crystal & symmetry & case & method & remark & E$_{form}$ [eV] \\
\hline
CoNi$_3$Si$_4$ & No. 146 & neutral Si on the Ni site (Si$_\text{Ni}$), 32-atom supercell, referenced to the pure elements & DFT (PBEsol) & - & 3.95 \\
YScN$_2$ & No. 166 & neutral missing Y atom (v$_\text{Y}$), 28-atom supercell, referenced to the pure elements & DFT (PBEsol) & doubtful & 8.62 \\